{"formula": "CrZrHfN3", "sg": "I4mm", "xc": "MACE-MPA-0 (machine-learned potential)", "volume [Å³ per atom]": 11.1}
{"formula": "TaNbC", "sg": "No. 8", "xc": "PET-OMat-S (machine-learned potential)", "volume [Å³ per atom]": 14.1}